With hybrid DFT (HSE06), we obtain for a (100) slab of tetragonal Ba<sub>9</sub>Ge<sub>4</sub>O (space group #87) (BaO-terminated, with Ge beneath, from the bulk band edges) an EA of 1.96 eV. Calculations on interstitial H in Ba2ZnF6 (space group I4/mmm) with DD-RSH-CAM yield a charge-state transition level (+1/-1) referenced to the VBM of 7.37 eV and a charge-state transition level (+1/-1) under the CBM of 3.73 eV. Calculations on a (010) slab of monoclinic MgSiAsP (space group #9) (P-terminated, with Si beneath) with DFT (r2SCAN) yield a surface energy per unit area of 0.81 J m-2. Calculations on Te vacancy in HgTe (space group P3221) (in the growth that favours it most) with r²SCAN+rVV10 with HSE06 band edges (remark: further charges may be stable) yield a ΔH<sub>f</sub> (E<sub>F</sub> = E<sub>VBM</sub> + E<sub>g</sub>/2) of 0.72 eV. With r²SCAN+rVV10 with HSE06 band edges, we obtain for substitutional Li on the Ca site (LiCa) in monoclinic CaAgSbTe<sub>3</sub> (space group #11) a charge-state transition level (0/-1) referenced to the VBM of 0.00 eV and a charge-state transition level (0/-1) under the CBM of 1.21 eV. Calculations on V on Zn's site in La2ZnTiO6 (space group P21/c) (in the growth that favours it most) with r²SCAN with HSE06 band edges (remark: further charges may be stable) yield an E<sub>form</sub> at the VBM (q = +3) of -7.55 eV, an E<sub>form</sub> at the VBM (q = +2) of -5.57 eV, an E<sub>form</sub> at the VBM (q = +1) of -2.94 eV and an E<sub>form</sub> at the VBM (q = 0) of 0.27 eV. With DFT (r2SCAN), we obtain for a neutral La vacancy (VLa) in cubic LaPrMgPb (space group #216) (La-rich limit) a formation energy E<sub>f</sub> of 1.21 eV. Calculations on a (001) slab of monoclinic Sr<sub>8</sub>Fe<sub>3</sub>N<sub>8</sub> (space group #12) (Sr-terminated, with N and N beneath) with DFT (r2SCAN) yield a work function φ of 1.98 eV. Calculations on a (0001) slab of hexagonal Ca<sub>5</sub>Bi<sub>3</sub>O<sub>12</sub> (space group #189) (terminated by Bi<sub>2</sub>O<sub>4</sub> (out of Bi<sub>3</sub>O<sub>6</sub>), with Ca<sub>5</sub>O<sub>6</sub> beneath) with DFT (r2SCAN) yield a work function φ of 5.23 eV. Calculations on a (10-11) slab of trigonal Ba<sub>3</sub>Sc<sub>2</sub>WO<sub>9</sub> (space group #164) (BaO-terminated, with ScO<sub>2</sub> beneath, from the bulk band edges) with DFT (r2SCAN) yield an EA of 2.54 eV. Calculations on substitutional La on the Ba site (LaBa) in rhombohedral BaAl<sub>2</sub>O(BO<sub>3</sub>)<sub>2</sub> (space group #155) with r²SCAN with HSE06 band edges (remark: further charges may be stable) yield a number of unpaired spins in charge state +1 of 0.00 and a number of unpaired spins in charge state 0 of 1. With hybrid DFT (HSE06), we obtain for the vacancy-vacancy pair (VC–VC) in 4H-SiC a total magnetic moment in charge state -2 of 0 Bohr magnetons.